In₈PN₃As₄ (space group R3m, rhombohedral)
functional: PBE
remark: doubtful: it includes the strain energy of another functional's geometry
formation energy referenced to the R3m phases of In₂PAs and In₂NAs: 16.22 meV/atom

PtSSe, sheet
functional: PBEsol
lattice parameter a: 3.614 angstrom
thickness between the outermost atoms: 2.519 angstrom

ordered Si₀.₅Ge₀.₅O₂ (space group C222₁, orthorhombic), (110) slab, 5.0 Å film
functional: PBEsol
remark: doubtful: the cells may differ in a second way, such as a distortion that only some of them made, so their differences needn't come from the stated change
VBM depth below vacuum: 8.48 eV

GeTiO₃, substitutional Li impurity at the Ge site in a sheet, 1 in 6
functional: PBE
M_tot per cell: 1 μB
largest local magnetic moment (spin contribution): 0.694 μB

BiS₂ (space group C2/m, monoclinic), (001) slab, 13.2 Å film
functional: PW91
EA: 3.99 eV

ordered PbS₀.₂₅Se₀.₅Te₀.₂₅ (space group C2/m, monoclinic), (100) slab, 14.2 Å film
functional: PBE0@PBE
VBM depth below vacuum: 5.91 eV

ordered Zr₀.₅Ti₀.₅Si₂ (space group Amm2, orthorhombic), neutral Si-site vacancy (site 3 of 4), 54-atom cell
functional: PBE
electronic density of states near the Fermi level (within about 0.4 eV): 0.269 states/eV per atom

Sb2Te3 (space group R-3m)
functional: r2SCAN
remark: doubtful: it includes the strain energy of another functional's geometry
E_f: -0.12 eV per atom
measured: formation enthalpy -56.5 kJ/mol (rhombohedral, 298 K)

InI (space group Cmcm), (010) surface, 6.2 Å film
functional: HSE06@PBE
calculated band gap E_g: 2.73 eV

Li2SiO3 (space group Cmc21), neutral Li vacancy, 48-atom cell
functional: r2SCAN
M_tot per cell: 1 μB
largest local magnetic moment (spin contribution): 0.179 μB

ordered Zr₂AlSb₀.₅P₀.₅ (space group Pm, monoclinic)
functional: r2SCAN
remark: doubtful: it includes the strain energy of another functional's geometry
E_f: -0.79 eV per atom

Fe₂AlB₂ MAB phase, substitutional N impurity at the B site, 25% N
functional: rSCAN
electronic density of states near the Fermi level (within about 0.4 eV): 0.502 states/eV per atom
spin polarization P close to the Fermi level: -40.40 %
M_tot per cell: 5.811 μB
largest local magnetic moment (spin contribution): 1.708 μB

ordered Sn₀.₃₇₅Si₀.₁₂₅Ge₀.₅ (space group P-43m, cubic)
functional: r2SCAN
remark: doubtful
electronic density of states near the Fermi level (within about 0.4 eV): 0.029 states/eV per atom

InGa2Al2SbAs4 (space group Cm)
functional: PBE
mean atomic volume: 26.0 A^3/atom

TiNbO₄ (space group I-4m2, tetragonal), (100) slab, 5.9 Å film
functional: PBE
electronic density of states near the Fermi level (within about 0.2 eV): 0.324 states/eV per atom
spin polarization P close to the Fermi level: 25.53 %
largest local magnetic moment (spin contribution): 0.318 μB

InGaSb2 (space group P3m1), (11-20) surface, 8.9 Å film
functional: PBEsol
EA: 3.88 eV